DFT results

We ran SG4 on a neutral C vacancy (next to 3 Nb and 1 Si) in NbTi2Si2C5 [P3m1] (30-atom cell, from the pure elements) (remark: doubtful: it includes the strain energy of another functional's geometry) and found that its ΔEf is 0.7 eV.
We ran DFT-HSE06 on a neutral Nb vacancy (site 3 of 4) in ZrTaNb4N6 [P3m1] (48-atom cell, from the pure elements) (remark: doubtful: it includes the strain energy of another functional's geometry) and found that its ΔEf is 3.1 eV.